Computed values

Calculations on Ag incorporated on the Zn sublattice (next to 4 Ca and 4 La) in tetragonal Zn3La2Ca (P4/mmm, no. 123) (1 in 12) with r2SCAN+SOC yield an electronic DOS in a window of about ±0.4 eV centered on the Fermi energy of 0.760 states/eV per atom.
With r2SCAN+D4, we obtain for a sheet of CdBr2 (P63mc) (2 layers) a conduction-band effective mass of 0.33 m_e.
Calculations on monoclinic Ni5Nb3Sb5 (C2, no. 5) with SevenNet-l3i5 (machine-learned potential) yield a lowest q = 0 optical phonon frequency ν_opt (minus sign if imaginary) of 66.31 1/cm.
With GAM, we obtain for rhombohedral WTaS4 (R3m, no. 160) an electronic DOS in a window of about ±0.4 eV centered on the Fermi energy of 0.342 states/eV per atom.
With r2SCAN+SOC, we obtain for neutral Rh on the Au site in tetragonal Ga2AuRhSr (P4/nmm, no. 129) (30-atom cell, from the pure elements) (remark: doubtful: it includes the strain energy of another functional's geometry) an E_form of -0.01 eV.
Calculations on Sc incorporated on the Ta sublattice in M-yttrium tantalate (1 in 4) with DD-RSH-CAM yield a calculated gap between the highest occupied and lowest unoccupied levels of 3.670 eV, a total spin magnetic moment of the cell of 2 μB and a maximum atom-resolved spin moment of 0.745 μB.
Calculations on cubic SnSrF6 (Fm-3m, no. 225) with DFT-PBEsol yield a cell volume per atom of 20.9 Å³/atom.
Calculations on Co substituting for Ni (site 3 of 3) in Pt2PdNi3 (C2) (1 in 18) with DFT-PBEsol yield a lattice parameter along the a axis of 4.535 Å, a lattice constant b of 7.950 Å, a c-axis lattice parameter of 4.506 Å, an average of the 12 shortest interatomic distances from the doping site of 2.616 Å and an atomic volume change ΔΩ/Ω_0 of 0.047 %.
With hybrid DFT (HSE06), we obtain for orthorhombic Pt6Pd2Rh (Immm, no. 71) a cell volume per atom of 14.9 Å³/atom.
Calculations on Cl incorporated on the F sublattice (2-fold site) in orthorhombic AlKRbF5 (Pmmm, no. 47) (1 in 20) with hybrid DFT (HSE06) yield a lattice parameter along the a axis of 3.990 Å, a lattice constant b of 6.034 Å, a c-axis lattice parameter of 6.353 Å, an average of the 2 shortest interatomic distances from the doping site of 2.412 Å and an atomic volume change ΔΩ/Ω_0 of 8.970 %.
With PBEsol+DMFT, we obtain for neutral Hf on the Ir site in tetragonal Ga2Co2Ir2FeHf (P-4m2, no. 115) (32-atom cell) a largest long-lived d-shell local moment in the paramagnetic state of 2.402 μB and a largest equal-time local magnetic moment of any d shell of 2.656 μB.
With WC, we obtain for a slab model of the (0001) surface of Sn4Cu2Au (about 9 Å thick (on the ordered crystal's own axes), with Bi for the outermost Sn) an electronic DOS in a window of about ±0.2 eV centered on the Fermi energy of 0.493 states/eV per atom.
Calculations on a (11-20)-oriented rhombohedral IrKS2 surface (R-3m, no. 166) (3.7 Å film) with mBEEF (remark: doubtful: it includes the strain energy of another functional's geometry) yield a surface energy per unit area of 0.61 J m-2.
With hybrid DFT (HSE06), we obtain for B incorporated on the Si sublattice in monoclinic HfSnSi2O7 (C2, no. 5) (25% B) a calculated widest band gap in the vicinity of the Fermi level of 2.737 eV and a calculated gap between the highest occupied and lowest unoccupied levels of 0.000 eV.
Experiment gives NaTaO3 (orthorhombic perovskite, Pnma) a band gap of 4.0 eV. With WC, we obtain for rhombohedral sodium tantalate (R3c, no. 161) a calculated VBM–CBM gap of 2.93 eV.
Calculations on a (100)-oriented tetragonal AlGa2Ta surface (I4/mmm, no. 139) (3.8 Å film) with HSE03 yield a work function Φ of 4.20 eV.
With DFT-PBEsol, we obtain for a neutral vacancy on the C sublattice (site 2 of 2) in rhombohedral Al2V5C3 (R-3m, no. 166) (40-atom cell, from the pure elements) an E_form of 1.47 eV.
With hybrid DFT (HSE06), we obtain for Nb incorporated on the Ti sublattice in tetragonal AgNi2Ti2 (P4/mbm, no. 127) (1 in 12) an energy of substitution of 0.76 eV.
Calculations on a neutral vacancy on the Si sublattice (next to 3 Hf, 5 Si and 2 Ti) in monoclinic ordered Hf0.5Ti0.5Ge0.25Si1.75 (C2, no. 5) (24-atom cell, from the pure elements) with DFT (r2SCAN) yield an E_form of 2.34 eV.
Calculations on tetragonal Ir2Hf2Ca (I4/mmm, no. 139) with r2SCAN+SOC yield a ΔH_f of -0.83 eV/atom.
Calculations on a (100)-oriented tetragonal Ni4Co3Mo surface (I4/mmm, no. 139) (5.2 Å film) with DFT-PBEsol yield a work function Φ of 4.79 eV.
Calculations on Ti incorporated on the Ge sublattice (site 2 of 3) in triclinic CaGe2O5 (1 in 12) with DFT (r2SCAN) yield an energy of substitution of -4.70 eV.
With PET-OMat-S (machine-learned potential), we obtain for a (100)-oriented tetragonal Ir2TbGe2 surface (P4/nmm, no. 129) (8.3 Å film) a surface energy per unit area of 1.30 J m-2.
With PET-MAD-S 1.6 (machine-learned potential), we obtain for a (101)-oriented tetragonal Ga2MoNb2 surface (P4/mbm, no. 127) (9.3 Å film) a surface energy per unit area of 2.53 J m-2.
Calculations on cubic Lu4C3 (I-43d, no. 220) with hybrid DFT (HSE06) yield a bulk modulus of 98 GPa.
Calculations on Mg incorporated on the Li sublattice in cubic CdLiRb2F6 (Fm-3m, no. 225) (1 in 4) with BEEF-vdW (remark: doubtful: it includes the strain energy of another functional's geometry) yield an energy of substitution of -5.23 eV.
With PBEsol+U, we obtain for Pb incorporated on the vanadium sublattice in scheelite scandium vanadate (1 in 4) a total spin magnetic moment of the cell of 0.999 μB and a maximum atom-resolved spin moment of 0.162 μB.
With r2SCAN+rVV10+SOC, we obtain for neutral Y on the Hf site in trigonal HfY2N3 (P-3m1, no. 164) (24-atom cell, from the pure elements) an E_form of 0.03 eV.
Calculations on monoclinic Al8Pt4RhIr (P2/m, no. 10) with DFT (r2SCAN) yield a density of 10.13 g/cm3, a mean NN distance of 2.535 Å, a lattice parameter along the a axis of 7.277 Å, a lattice constant b of 4.222 Å, a c-axis lattice parameter of 7.309 Å and a conventional unit cell angle β of 109.5 °.
With SevenNet-0 (machine-learned potential), we obtain for Te incorporated on the S sublattice (site 1 of 3) in orthorhombic CZTS (Pmn2_1, no. 31) (1 in 16) an energy of substitution of 0.77 eV.
With DFT (LDA), we obtain for tetragonal AgCuMgGeO4 (I-4, no. 82) a cell volume per atom of 12.2 Å³/atom.
Calculations on cubic MnWVTi (F-43m, no. 216) with OFR2 (remark: doubtful: it includes the strain energy of another functional's geometry) yield a ΔH_f of -0.10 eV/atom.